* thermal ALD of TiAl on Al-terminated γ-TiAl(110) from TiBr4, then Al(N(CH3)2)3, then H2, doses: 10 Pa for 2 s then 100 Pa for 10 s then 100 Pa for 10 s, with 5 s purges: a mean-field microkinetic model on r2SCAN+rVV10//rev-vdW-DF2 (worse than guessing on published processes) (remark: this model missed its lab check; saturation is unsure, as dense layers rebuild the surface; the slab's lower magnetic state isn't used; no growth of TiAl, with solid TiC favoured; that may be false, as this functional puts deposition too far uphill; not yet steady; the outcome rests on a by-product's vapour pressure, which is very unsure) net Al atom uptake per ALD cycle at 200 °C 0.00 atoms/nm², net Ti atom uptake per ALD cycle at 200 °C 0.00 atoms/nm²